First-principles data

ωB97X-D3(BJ) run on transition state of the gas-phase ligand exchange TaCp(CO)4 + AlH3 → TaH(CO)4 + AlH2Cp, reaction step 1 of 2 on the singlet potential energy surface finished: Al–C distance (bond formed in the reaction) = 2.28 Å, Mayer bond order of the Al–C bond formed in the reaction = 0.49
r2SCAN with half a core hole run on amorphous In-Ga-Zn oxide (In:Ga:Zn = 2:1:2), O atom (neighbours Ga at 1.85 Å (which has 4 O), Ga at 1.85 Å (4 O), In at 2.31 Å (5 O); 2.44 Å from the defect) at an O vacancy (charge 0; the missing O was bonded to 2 In and 2 Ga; nearest metals In at 1.9 Å, Ga at 2.1 Å, Ga at 2.2 Å, In at 2.4 Å and Zn at 2.9 Å), 1 eV broadening, energy scale calibrated to ZnO's measured peak (remark: such values missed their lab check; a learned potential made the glass; it may ionize in a larger cell) finished: O K-edge absorption threshold (taken at a cross-section of 0.25 Mb) = 531.42 eV, O K-edge XAS centroid (528–548 eV) = 538.75 eV, photon energy of the 1st of 3 absorption maxima at the oxygen K edge = 533.9 eV, energy of the 2nd of 3 peaks in the O K-edge XANES = 537.2 eV, O K-edge XANES peak position (peak 3 of 3) = 546.2 eV